Calculated properties

Cs₂K₂Mg₃F₁₀ (I4/mmm), wavelength: 589
functional: DFT-HSE06
589 nm refractive index calculated with the HSE06 hybrid functional: 1.48
HSE06 birefringence at 589 nm: 0.002